Formula & Space group & System & Theory & Remark & Result \\
\hline
amorphous phase of In-Ga-Zn-O with 5:1:3 cation stoichiometry & - & O atom (of a hydroxyl; neighbours Zn at 1.96 Å (which has 4 O), In at 2.20 Å (6 O), In at 2.63 Å (6 O); H at 0.997 Å; 1.0 Å from the defect) at interstitial H (charge +1; as a hydroxyl; nearest metals Zn at 2.4 Å, In at 2.5 Å, In at 2.8 Å, In at 3.0 Å and In at 3.1 Å), broadening of 1 eV, energy axis shifted so the ZnO peak matches experiment & r²SCAN with half a core hole & not checked against measurements; a learned potential made the glass & peak photoabsorption cross section in the single-peaked O K-edge spectrum 1.49 Mb \\
silicon (Si) & - & pair made of B at a substitutional site and the Na interstitial, charge 0, C3v symmetry, local vibrational mode: the highest of 2 & DFT-r2SCAN & - & proportion of the vibrational mode's kinetic energy localised on the boron of the defect 0.86; fraction of the mode's kinetic energy on a Si atom 2.07 Å from the defect's B atom 0.10; proportion of the vibrational mode's kinetic energy localised on the sodium of the defect 0.02; angle between ⟨111⟩ and the displacement of the defect B atom 1 deg \\
amorphous In2O3 & - & O atom (bonded to 3 In; 3.18 Å from the defect) at an O vacancy holding two H (charge +2; as one H on metal and a hydroxyl; the missing O was bonded to 4 In; nearest metals In at 2.0 Å, In at 2.1 Å, In at 2.7 Å, In at 2.8 Å and In at 3.8 Å) & HSE06 on r²SCAN geometries & such values missed their lab check; a learned potential made the glass & ¹⁷O NMR quadrupolar coupling parameter C_Q 5.64 MHz \\
HZO (HfZrO$_4$) & Pc & Fe incorporated on the Hf sublattice, ordered alloy, ground-state structure in each charge state & DFT-r2SCAN & not checked against measurements & charge-state -1 relaxation volume, Fermi level pinned to the valence band edge -0.7 Å³; relaxation volume at charge -1, Fermi level at the bottom of the conduction band -2.8 Å³ \\
tantalum nitride (TaN) & P-6m2 & B interstitial, alternative low-energy site, B coordinated by 3 N, 1.70 Å from the nearest ideal N position & RPBE on rescaled r²SCAN geometries & not checked against measurements & relative energy (above r2SCAN's most stable site, which has B next to 1 N, host N displaced off the lattice sites; without zero-point energy) 0.21 eV \\
rhombohedral molybdenum disulfide & - & Co interstitial & DFT-HSE06 & - & minimum Co–S interatomic distance in charge state +2 2.36 Å; minimum Co–S interatomic distance in charge state +1 2.30 Å; minimum Co–S interatomic distance in charge state 0 2.15 Å \\
amorphous In-Zn mixed oxide with a molar In-to-Zn ratio of 2:1 & - & Zn atom (neighbours O at 1.91, 1.92 and 2.02 Å; H at 1.74 Å; nearest metal In at 3.12 Å; 1.74 Å from the defect) at an O vacancy holding one H (charge -1; as H on metal; the missing O was bonded to 3 In and 1 Zn; nearest metals Zn at 1.8 Å, In at 1.8 Å, In at 2.2 Å, Zn at 2.9 Å and In at 3.2 Å) & HSE06 on r²SCAN geometries & such values missed their lab check; a learned potential made the glass; it may ionize in a larger cell; metals trap two of the electrons, and in HSE06 such forms are almost never as stable as charge +1 & C_Q(⁶⁷Zn) -20.3 MHz; η (EFG) 0.68 \\
amorphous phase of In-Ga-Zn-O with 3:1:2 cation stoichiometry & - & O atom (bonded to 2 In and 1 Zn; to 1 In, 1 Ga and 1 Zn without the defect; 2.08 Å from the defect) at interstitial H (charge -1; as a hydroxyl; nearest metals Ga at 2.3 Å, In at 2.7 Å, In at 2.7 Å, Zn at 3.1 Å and In at 3.2 Å) & DFT-r2SCAN & not checked against measurements; a learned potential made the glass; metals trap two of the electrons, and in HSE06 such forms are almost never as stable as charge +1; includes a lasting rearrangement of the glass; without the cell's charged background, about 0.2 eV higher per unit of positive charge; with the core hole its sign may differ & initial-state ΔBE(O 1s) vs. the O mean in the defect-free film -0.47 eV; O 1s binding energy shift in the initial-state approximation, relative to the same atom without the defect -0.39 eV \\
slab model of the monoclinic ZrO$_2$ (110) surface (P21/c, free-standing, 8 cation layers) & - & 1 O replaced by 2 Cl apiece on each surface per 39 Å² cell & PBEsol on r²SCAN+rVV10 geometries & not checked against measurements & surface energy σ (mean of both faces, relative to the crystal and free HCl and H2O at 0 K) 0.55 J m-2; excess energy over the bulk monoclinic (P21/c) polymorph and free HCl and H$_2$O molecules at 0 K 164.7 meV per cation; ΔE per O → 2 Cl exchange vs. the bare slab (HCl in, H$_2$O out, negative if favorable) -1.984 eV; absolute electrostatic potential energy difference between the vacuum regions on either side of the slab 0.00 eV \\
third intermediate in the aqueous cleavage of the Si-N bond of SiF3-N(SiH3)2 (a cluster model of silicon nitride) by water (helped by NH4⁺) & - & 3 further explicit waters, etchant at 1 mol/L, associative path; at this point: adduct & ωB97M-V/SMD//B3LYP-D4 & - & Wiberg bond order between the central Si and the leaving N 0.43; central Si atomic charge (IAO) 1.99 e; q$_{IAO}$(leaving N) -1.11 e; bond order (Wiberg) of the new Si–O linkage 0.73 \\
Ag & Fm-3m & Zr on Ag's site next to a vacancy of Ag, in the lowest form on its migration path & DFT-PBEsol & a rival form or path lies close; this method missed its lab check & defect relaxation volume -0.6 Å³ \\
isolated neutral Be–Rh atom pair & - & lowest-lying state found, taken as positive with the positive pole at Rh & scalar-relativistic r²SCAN & - & permanent dipole moment (PDM) at R = 0.4 Å -0.49 D; permanent dipole moment (PDM) at R = 0.45 Å -0.60 D; permanent dipole moment (PDM) at R = 0.5 Å -0.70 D; permanent dipole moment (PDM) at R = 0.6 Å -0.99 D; permanent dipole moment (PDM) at R = 0.7 Å -1.60 D; permanent dipole moment (PDM) at R = 0.8 Å -2.38 D \\
product complex of the gas-phase reaction Ru(EtCp)2 + Si(NH2)4 → Ru(NHSi(NH2)3)(EtCp) + EtCpH & - & singlet; second reactant: a molecular model of an amino group; surface modeled: silicon nitride; EtCpH: 1-ethylcyclopentadiene & ωB97X-D3(BJ) & - & H–C separation for the bond created by the reaction 1.10 Å; Mayer bond order of the new H–C bond made by the reaction 0.89 \\
the gas-phase reaction WOF4 → WF4 + O & - & - & a collision-limit estimate on ωB97M-V//PBE0-D3(BJ) with Lindemann falloff & not checked against measurements; the products need a change of spin & log k upper limit (base 10, k in s⁻¹) at 300 °C and 100 Pa N$_2$ -42.8 \\
amorphous InGaZnO4 of low density (4.75 g/cm³) & - & Zn atom (neighbours O at 1.89, 1.93, 2.03 and 2.04 Å; nearest metal In at 2.90 Å; 4.15 Å from the defect) at interstitial H (charge 0; as H on metal; nearest metals In at 2.3 Å, In at 2.5 Å, In at 2.6 Å, Ga at 2.7 Å and In at 2.8 Å) & LAK on r²SCAN geometries & a learned potential made the glass; the structure isn't a minimum in HSE06; this form is never the stable one in HSE06 & s-channel spin population in the atom's projector augmented-wave sphere 0.004 electrons; n$_p$↑ − n$_p$↓ within the atomic PAW sphere 0.007 electrons; d contribution to the atomic spin moment inside the PAW sphere 0.004 electrons \\
the gas-phase dissociative ionization e⁻ + SiH3F → SiH2F⁺ + H + 2 e⁻ & - & - & CCSD(T)//ωB97X-D3(BJ) & not checked against measurements & 0 K thermochemical limit for the reaction 12.05 eV \\